Task: estimate the HISS result for the (010) surface of LuBiO4 (P2/c) (10.8 Å film) (remark: doubtful: the cells may differ in a second way, such as a distortion that only some of them made, so their differences needn't come from the stated change).
Answer: electron affinity 5.65 eV

Task: estimate the r2SCAN result for the CsReCl6 (11-20) surface (R-3) (film thickness 4.7 Å).
Answer: highest spin moment of any atom 1.342 μ_B